crystal & space group & case & functional & remark & result \\
\hline
Hf2ZrSiO8 & I-4m2 & -1.5% isotropic strain within the (001) plane & vdW-DF-cx & - & hole mass (harmonic mean over directions) 2.629 m_e \\
CdZnCl4 & - & 2D sheet & DFT (LDA) & doubtful & hole mass (harmonic mean over directions) 0.925 m_e \\
sodium orthoplumbate (Na4PbO4) & P-1 & at the lattice parameters of Na4SnO4 & DFT-PBE & doubtful & hole mass (harmonic mean over directions) 1.474 m_e \\
SnGe2N4 & Imma & ε_biax = +2% in the (001) plane, all other strains zero & DFT-PBEsol & - & hole mass (harmonic mean over directions) 0.713 m_e; energy relative to the unstrained cell 12.26 meV/atom; mean in-plane stress, positive in tension 8.470 GPa \\
LiLaMo2O8 & I-4 & at 4 GPa & DFT-PBE & doubtful & hole mass (harmonic mean over directions) 2.086 m_e \\
Hf3ZrO8 & P1 & - & DFT-PBE & - & hole mass (harmonic mean over directions) 2.439 m_e; shear modulus (Hill average) 95.54 GPa; Young's modulus (Hill average) 247.2 GPa; Poisson's ratio (Hill average) 0.294; longitudinal speed of sound in a polycrystal 6.070 km/s \\
BaSrZr2O6 & Pmm2 & -1.5% isotropic strain within the (001) plane & LAK & doubtful & hole mass (harmonic mean over directions) 1.368 m_e \\
Ge4SSe2Te & Pm & [010] axis strained uniaxially by +1.5% & GLLB-SC & - & hole mass (harmonic mean over directions) 0.344 m_e \\
lithium bismuthate (LiBiO3) & R-3c & - & DFT-PBE & doubtful & hole mass (harmonic mean over directions) 3.089 m_e \\
Sc2GaIn3N6 & Cm & ε_biax = -3% in the (100) plane, all other strains zero & DFT-PBEsol & doubtful & hole mass (harmonic mean over directions) 0.468 m_e \\
Pb2BiTaO6 & Fm-3m & - & DFT-PBE & - & hole mass (harmonic mean over directions) 0.337 m_e \\
ilmenite NaSbO3 & R-3 & - & DFT-PBEsol & doubtful & hole mass (harmonic mean over directions) 4.402 m_e \\